Within r²SCAN on PBEsol geometries, nickel atoms randomly occupying tantalum lattice sites in cubic Ta (tantalum) [Im-3m] (12.0 defects per 100 lattice sites) is found to have a density of states at the Fermi level of 0.97 states/(eV atom).
A self-supporting film (orientation (100), thickness 2.9 nm) of cubic TaC (tantalum carbide) [Fm-3m] (13-layer slab) was studied in PBEsol + non-self-consistent spin-orbit coupling on rescaled r²SCAN geometries, where its density of states at the Fermi level equals 0.306 states/(eV atom).